{"compound": "Hg2SnSiAs4", "space_group": "I-4", "method": "r2SCAN with spin–orbit coupling", "remark": "The undoped crystal's own electrons and holes change the coefficient by 10 μV/K or more up to 10¹⁹ per cm³ at 300 K, up to 10²⁰ at 600 K and up to 10²⁰ at 900 K, and the second set's often at heavier doping and lower temperature too. Those values, of which some even have their sign reversed, hang on the gap, and on giving electrons and holes the same relaxation time. r2SCAN usually makes a gap too narrow", "intrinsic thermopower at room temperature with a scattering rate proportional to the density of states [uV/K]": -94, "intrinsic thermopower at 600 K with a scattering rate proportional to the density of states [uV/K]": -62, "intrinsic thermopower at 900 K with a scattering rate proportional to the density of states [uV/K]": -47}
{"compound": "Cs2Ni3Se4", "space_group": "Fmmm, #69", "system": "at a temperature of 300 K", "method": "r2SCAN+rVV10", "lattice thermal conductivity along the a axis within a single 100 nm grain [W/mK]": 2.5, "phonon thermal conductivity in the b direction inside one 100 nm grain [W/mK]": 2.3, "grain-interior phonon thermal conductivity parallel to c at 100 nm grain size [W/mK]": 0.40}